Simulation summary

Crystal & System & Theory & Remark & Initial-state Zn 1s core-level shift (CLS) from the mean Zn binding energy in the defect-free film [eV] & Change in the atom's initial-state Zn 1s binding energy on introducing the defect [eV] \\
\hline
melt-quenched amorphous InGaZnO$_4$ (quench rate 270 K/ps) & Zn atom (bonded to 4 O; 2.48 Å from the defect) at an O vacancy holding two H (charge +2; as one H on metal and a hydroxyl; the missing O was bonded to 2 In and 2 Ga; nearest metals Ga at 1.8 Å, In at 2.0 Å, Ga at 2.4 Å, In at 2.6 Å and In at 3.7 Å) & DFT-r2SCAN & not checked against measurements; a learned potential made the glass; without the cell's charged background, about 0.2 eV higher per unit of positive charge; with the core hole its sign may differ & 0.37 & 0.71 \\